According to r2SCAN+rVV10 with HSE06 band edges, an orthorhombic Ir2Si(010) contact to rhombohedral LaSb5O12(10-14) (remark: this method failed a lab check: a barrier's change between two metals on one substrate) has an electron barrier of 1.67 eV and a hole barrier of 3.04 eV.